aminated m-HfO₂(001) with 3.8 bridging NH₂/nm² and 3.8 bridging OH/nm², surface Hf atom (bonded to 5 O and N, and to Cl of the adsorbate; 1.2 Å below the adsorbate-free surface's top heavy atom) beside intact adsorbed BCl3, adsorption density 0.95 nm⁻² by r2SCAN ΔSCF on r2SCAN+rVV10 geometries (remark: its lab check passed, but had no case like this; the surface is metastable, as it has a lower form; its calibration, in a metal, may not carry over; less sure for a transition metal in a compound) -> binding energy Eb of the hafnium 4f7/2 level with respect to the vacuum level of the surface without adsorbates (calibrated to one measured line) 21.06 eV